Simulation summary

Cu (110), bare, reaction Hf(NMe2)4 → C8H23HfN4* + H* (by C-H scission; Hf(NMe2)4 = tetrakis(dimethylamido)hafnium) at a full inhibitor layer of aniline (bound by aniline → C6H6N* + ½ H2; 3.7 per nm²), less one molecule per cell,, 1.08 nm² cell; r2SCAN+rVV10; net Bader charge of the reacting Cu atom at the TS 0.14 e; net Bader charge of the reacting C atom at the TS 0.57 e; net Bader charge of the reacting H atom at the TS -0.26 e
Cu2O(100) with 5.6 bridging OH per nm² (a model of copper's native oxide), reaction butanal → butanal* (bound by its C and its O, with one of the surface's OH pulled off it and onto the C), 1.43 nm² cell; r2SCAN+rVV10; net Bader charge of the reacting Cu atom at the TS 0.55 e; net Bader charge of the reacting C atom at the TS 1.04 e